Formula, Space group, System, Method, Remark, Result
Mg1 O6 Sr2 W1, I4/m, negative charge carriers (e⁻), HSE06 + SOC, -, thermopower at room temperature for a doping level of 1e+18 cm⁻³ -680 μV K⁻¹; thermopower at room temperature for a doping level of 1e+19 cm⁻³ -482 μV K⁻¹; thermopower at room temperature for a doping level of 1e+20 cm⁻³ -288 μV K⁻¹; thermopower at room temperature for a doping level of 1e+21 cm⁻³ -119 μV K⁻¹
Ba1 S2 Sr1, R-3m, -, r²SCAN and r²SCAN+rVV10, -, static dielectric constant 11.4
tetragonal SrCuO2, -, T = 600 K, r2SCAN, -, percentage ratio of third-order to harmonic forces under classical thermal sampling 29; four-phonon percentage of the total scattering rate of heat-carrying phonons 13; coherence contribution to lattice thermal conductivity in percent 6
Ba1 C2 N2 O2, R-3c, -, r2SCAN, -, "constant-volume specific heat (Cv, 298 K) 0.441 J g⁻¹ K⁻¹"
Bi3In5S12, C2/m, holes, HSE06 + SOC, -, thermopower at room temperature for a doping level of 1e+18 cm⁻³ 613 μV K⁻¹; thermopower at room temperature for a doping level of 1e+19 cm⁻³ 416 μV K⁻¹; thermopower at room temperature for a doping level of 1e+20 cm⁻³ 227 μV K⁻¹; thermopower at room temperature for a doping level of 1e+21 cm⁻³ 56 μV K⁻¹
Hf1 Mg6 S8, Fm-3m, mobile holes (h⁺), r²SCAN + SOC, -, maximum power factor divided by relaxation time at room temperature 14 ×10¹⁰ W/(m K² s); maximum power factor divided by relaxation time at 600 K 39 ×10¹⁰ W/(m K² s); maximum power factor divided by relaxation time at 900 K 57 ×10¹⁰ W/(m K² s)
B4 Mg1 Os3, Cmcm, mobile holes (h⁺), HSE06 + SOC, -, thermopower at 600 K for a doping level of 1e+18 cm⁻³ -3 μV K⁻¹; thermopower at 600 K for a doping level of 1e+19 cm⁻³ -3 μV K⁻¹; thermopower at 600 K for a doping level of 1e+20 cm⁻³ -3 μV K⁻¹; thermopower at 600 K for a doping level of 1e+21 cm⁻³ -9 μV K⁻¹
BiMgVO5, P21/c, -, r2SCAN, -, highest polar LO phonon frequency 927 cm⁻¹
Ba2 Ho1 Nb1 O6, Fm-3m, negative charge carriers (e⁻), HSE06, -, thermopower at room temperature for a doping level of 1e+18 cm⁻³ -658 μV K⁻¹; thermopower at room temperature for a doping level of 1e+19 cm⁻³ -460 μV K⁻¹; thermopower at room temperature for a doping level of 1e+20 cm⁻³ -265 μV K⁻¹; thermopower at room temperature for a doping level of 1e+21 cm⁻³ -88 μV K⁻¹
MgZrPt2Sb2, I-42d, -, r2SCAN, -, high-frequency dielectric constant 19.2; ionic part of the relative permittivity 3.80; n 4.39; birefringence δ 0.092; reflectance in the transparent region below the gap 0.395; αel 26.3 Å³ per formula unit
As1 Si1 Ta1, P4/nmm, mobile holes (h⁺), HSE06 + SOC, -, thermopower at 900 K for a doping level of 1e+18 cm⁻³ 0 μV K⁻¹; thermopower at 900 K for a doping level of 1e+19 cm⁻³ 0 μV K⁻¹; thermopower at 900 K for a doping level of 1e+20 cm⁻³ 1 μV K⁻¹; thermopower at 900 K for a doping level of 1e+21 cm⁻³ 12 μV K⁻¹
La1 Pd5, P6/mmm, -, r2SCAN, -, pressure coefficient dω/dp of the highest optical phonon 4.4 cm-1/GPa; mode Grüneisen parameter γ of the highest optical phonon 2.32; smallest Gruneisen parameter of phonon modes at 50 cm-1 and above 2.0; bulk modulus 139 GPa
HoHSe, P-6m2, -, r2SCAN, -, static dielectric constant 13.5
Ag1 P1 Se1, Pnma, -, r²SCAN + SOC, "The undoped crystal's own electrons and holes change the coefficient by 10 μV/K or more up to 10²⁰ per cm³ at 300 K, up to 10²⁰ at 600 K and up to 10²¹ at 900 K, and the second set's often at heavier doping and lower temperature too. Those values, of which some even have their sign reversed, hang on the overlap, and on giving electrons and holes the same relaxation time. r2SCAN can close a real gap. HSE06 gives these bands a gap of 0.02 eV", undoped Seebeck coefficient at room temperature -33 μV K⁻¹; undoped Seebeck coefficient at 600 K -40 μV K⁻¹; undoped Seebeck coefficient at 900 K -38 μV K⁻¹
Fe2 Ni1 O8 P2, P21/c, T = 300 K, r²SCAN+U, -, percentage ratio of third-order to harmonic forces under classical thermal sampling 13; four-phonon percentage of the total scattering rate of heat-carrying phonons 6; coherence contribution to lattice thermal conductivity in percent 6
Pb2ZrTiO6, R3m, holes, r²SCAN + SOC, -, maximum power factor divided by relaxation time at room temperature 13 ×10¹⁰ W/(m K² s); maximum power factor divided by relaxation time at 600 K 34 ×10¹⁰ W/(m K² s); maximum power factor divided by relaxation time at 900 K 52 ×10¹⁰ W/(m K² s)